Computed values

Rh2Al5 (P63/mmc), Zn substituting for Al (next to 8 Al and 4 Rh), 1 in 20
functional: r²SCAN+D3(BJ)-ATM+SOC
DOS within ~0.4 eV of EF: 0.231 states/eV per atom

6H-BaFeO3 (P63/mmc), S substituting for O (site 2 of 2), 1 in 18
functional: HSE06
remark: doubtful: the cells may differ in a second way, such as a distortion that only some of them made, so their differences needn't come from the stated change
DOS within ~0.4 eV of EF: 0.014 states/eV per atom
net spin magnetization integrated over the cell: 22 Bohr magnetons
maximum local spin moment: 3.949 Bohr magnetons